DFT (LDA) gives Hf2WAu (space group P4/mmm) a DOS within ~0.2 eV of EF of 0.733 states/eV per atom, an avg. Fermi velocity vF of 4.512 10⁵ m/s, a polycrystalline shear modulus in the Voigt-Reuss-Hill approximation of 60.23 GPa, a modulus of elasticity (Hill average) of 163.0 GPa, a C11 of 265.8 GPa and a C12 of 164.1 GPa.
WC gives palladium diantimonide (space group Pnnm) a DOS within ~0.2 eV of EF of 0.391 states/eV per atom, a polycrystalline shear modulus in the Voigt-Reuss-Hill approximation of 29.44 GPa, a modulus of elasticity (Hill average) of 80.32 GPa, a νH of 0.364, a longitudinal sound velocity vl (polycrystalline) of 4.124 km/s and a polycrystalline shear wave velocity of 1.906 km/s.
MS1 predicts that CGaHfMo (space group P-3m1) has a DOS within ~0.2 eV of EF of 0.309 states/eV per atom.
revTPSS gives zirconium monosulfide (space group P-62m) a DOS within ~0.2 eV of EF of 0.308 states/eV per atom.
DFT-HSE06 gives In5N4P (space group R3m) ([0001] axis strained uniaxially by -0.75%) a DOS within ~0.2 eV of EF of 0.059 states/eV per atom, an energy relative to the unstrained structure of 0.571 meV/atom and a uniaxial tensile stress (negative in compression) of -1.402 GPa.
WC predicts that BaLiCuSi (space group R3m) has a DOS within ~0.2 eV of EF of 0.385 states/eV per atom and an avg. Fermi velocity vF of 4.647 10⁵ m/s.
PBEsol+SOC predicts that LaPd2 (space group Fd-3m) has a DOS within ~0.2 eV of EF of 0.460 states/eV per atom.
DFT (LDA) gives MoNb4Ta (space group Cmmm) ([100] axis strained uniaxially by +1%) a DOS within ~0.2 eV of EF of 1.219 states/eV per atom.
DFT-HSE06 predicts that Mo3STe5 (space group P3m1) has a DOS within ~0.2 eV of EF of 0.260 states/eV per atom.
DFT (LDA) gives FePSe (space group Pmn21) a DOS within ~0.2 eV of EF of 0.502 states/eV per atom, a spin polarisation near the Fermi level of -62.24 % and a maximum local spin moment of 0.695 μ_B.
r2SCAN+SOC gives PtCoO2 (space group R-3m) (+3% shear strain between [1-100] and [11-20]) a DOS within ~0.2 eV of EF of 0.113 states/eV per atom, an energy relative to the unstrained structure of 3.078 meV/atom and a shear stress of 3.266 GPa.
DFT-PBEsol gives AlCo3Mn2 (space group Cmmm) a DOS within ~0.2 eV of EF of 0.440 states/eV per atom, a spin polarisation near the Fermi level of 89.56 %, a polycrystalline shear modulus in the Voigt-Reuss-Hill approximation of 118.7 GPa, a modulus of elasticity (Hill average) of 302.0 GPa, a maximum local spin moment of 2.624 μ_B and a νH of 0.272.
HSEsol predicts that FePdPtTa (space group I-4m2) ((001) plane strained biaxially by +1%) has a DOS within ~0.2 eV of EF of 0.391 states/eV per atom, a spin polarisation near the Fermi level of -21.56 %, a maximum local spin moment of 2.887 μ_B, an energy relative to the unstrained structure of 2.933 meV/atom and an average in-plane stress (tensile positive) of 2.948 GPa.
rev-vdW-DF2 predicts that AgBaGaGe2 (space group I-4m2) has a DOS within ~0.2 eV of EF of 0.306 states/eV per atom.
OFR2 gives Ta4TiN5 (space group P-6m2) a DOS within ~0.2 eV of EF of 0.307 states/eV per atom.
DFT (LDA) gives TeV3 (space group Pm-3n) a DOS within ~0.2 eV of EF of 0.644 states/eV per atom, a polycrystalline shear modulus in the Voigt-Reuss-Hill approximation of 113.3 GPa, a modulus of elasticity (Hill average) of 287.4 GPa, a C11 of 378.6 GPa, a C12 of 120.9 GPa and a C44 of 104.0 GPa.